[HSE06] hydrogen interstitial (H_i) in a-In-Al-Zn-O with In:Al:Zn = 3:1:2, 154-atom sample no. 5 (remark: a learned potential made the glass; not checked against measurements; the RPA puts such levels lower in energy): E_c − E(+1/-1) between the ground-state sites of the two charge states (q = -1: hydride only) = -0.94 eV, energy separation E_C − E_T for the +1/-1 transition between the lowest-energy sites of the two charge states = -0.62 eV